compound	space group	functional	calculated direct band gap [eV]	calculated energy gap including spin-orbit interaction [eV]	ρ [g/cm3]	signed distance to the hull of all other phases (positive above) [meV/atom]	measured
Pb2P2Se6	P21/c	HSE06+D3	2.33	1.96	6.38	-121	band gap = 1.88 eV, density = 6.14 g/cm³